- B$_{2}$Hf (#191): r2SCAN meta-GGA cell parameter along the c axis 3.481 angstrom; vs measured: a = 3.141, c = 3.47 Å (ZrB2 type, hexagonal, X-ray diffraction)